ωB97M-V//ωB97X-D3(BJ) predicts that the gas-phase dissociation InMe3(thf)⁺ → InMe2(thf) + CH3⁺ (thf: tetrahydrofuran) (remark: not checked against measurements) has a dissociation energy D_0 of 5.31 eV.
ωB97M-V//ωB97X-D3(BJ) predicts that the gas-phase unimolecular decomposition of the Ru(CO)$_3$(N$_2$) cation to the Ru(CO)$_3$ cation and neutral N$_2$ (remark: not checked against measurements; unsure, as CCSD(T) disagrees) has a dissociation energy D_0 of 0.95 eV.
ωB97M-V//ωB97X-D3(BJ) predicts that the gas-phase reaction WCl$_4$(NH$_2$)⁻ → WCl$_3$(NH$_2$)⁻ + Cl (remark: not checked against measurements) has a dissociation energy D_0 of 4.36 eV.
ωB97M-V//ωB97X-D3(BJ) gives the gas-phase dissociation Si5H12⁺ → Si(SiH3)3⁺ + SiH3 (remark: not checked against measurements) a dissociation energy D_0 of 1.50 eV.